First-principles data

[r2SCAN+rVV10 with HSE06 band edges] KSb in P2₁/c, Ge atom occupying a Sb lattice site (Ge_Sb), atomic position 4e: 0.32, 0.6, 0.29: number of unpaired electrons in the +1 charge state = 0.00, number of unpaired electrons in the 0 charge state = 1, number of unpaired electrons in the -1 charge state = 0.00
[r2SCAN with HSE06 band edges] K2NiF4-type dicalcium silicate, Fe atom occupying a Ca lattice site (Fe_Ca): number of unpaired electrons in the +2 charge state = 4, number of unpaired electrons in the +1 charge state = 5, number of unpaired electrons in the 0 charge state = 4, number of unpaired electrons in the -1 charge state = 3, number of unpaired electrons in the -2 charge state = 2
[r2SCAN with HSE06 band edges] Cu₂BeSiSe₄ in I4̄2m, Ni atom occupying a Cu lattice site (Ni_Cu) (remark: further charges may be stable): number of unpaired electrons in the 0 charge state = 1, number of unpaired electrons in the -1 charge state = 0.00
[r2SCAN with HSE06 band edges] X1-lanthanum oxyorthosilicate, La self-interstitial (Laᵢ): number of unpaired electrons in the +3 charge state = 0.00, number of unpaired electrons in the +2 charge state = 1, number of unpaired electrons in the +1 charge state = 2, number of unpaired electrons in the 0 charge state = 1, number of unpaired electrons in the -2 charge state = 1
[r2SCAN+rVV10 with HSE06 band edges] MgCdTe₂ in P4̄m2, Cd monovacancy (V_Cd) (remark: further charges may be stable): number of unpaired electrons in the +2 charge state = 0.00, number of unpaired electrons in the -1 charge state = 1, number of unpaired electrons in the -2 charge state = 0.00
[r2SCAN with HSE06 band edges] beta-sodium borohydride in P4₂/nmc, H monovacancy (V_H): number of unpaired electrons in the +1 charge state = 0.00, number of unpaired electrons in the 0 charge state = 1, number of unpaired electrons in the -1 charge state = 0.00
[r2SCAN+rVV10 with HSE06 band edges] Bi6SiTe10 in R-3m, Te vacancy, site 6c at 0 0 0.18 (remark: further charges may be stable; By its imaginary polar vibration the perfect crystal would distort at 0 K, and these numbers are for the undistorted form): number of unpaired electrons in the +2 charge state = 0.00, number of unpaired electrons in the +1 charge state = 1, number of unpaired electrons in the 0 charge state = 0.00, number of unpaired electrons in the -2 charge state = 0.00
[r2SCAN with HSE06 band edges] Mg₂GaSbN₄ in Pmn2₁, Fe atom occupying a Mg lattice site (Fe_Mg): number of unpaired electrons in the +2 charge state = 4, number of unpaired electrons in the +1 charge state = 5, number of unpaired electrons in the 0 charge state = 4
[r2SCAN with HSE06 band edges] YAlF6 in Fm-3m, Zr on Y's site: number of unpaired electrons in the +1 charge state = 0.00, number of unpaired electrons in the 0 charge state = 1, number of unpaired electrons in the -1 charge state = 2
[r2SCAN with HSE06 band edges] GeSiO4 in P3121, Al on Si's site (remark: further charges may be stable): number of unpaired electrons in the 0 charge state = 1, number of unpaired electrons in the -1 charge state = 0.00
[r2SCAN with HSE06 band edges] Hf₂ON₂ in P1, Nb atom occupying a Hf lattice site (Nb_Hf), 1a site at (0.0, 0.51, 0.5) (remark: further charges may be stable): number of unpaired electrons in the +1 charge state = 0.00, number of unpaired electrons in the 0 charge state = 1, number of unpaired electrons in the -2 charge state = 1
[r2SCAN with HSE06 band edges] Zn3SeS2 in Cc, Se on Zn's site, site 4a at 0.02 0.41 0.01: number of unpaired electrons in the +2 charge state = 0.00, number of unpaired electrons in the +1 charge state = 1, number of unpaired electrons in the 0 charge state = 0.00, number of unpaired electrons in the -1 charge state = 1, number of unpaired electrons in the -2 charge state = 0.00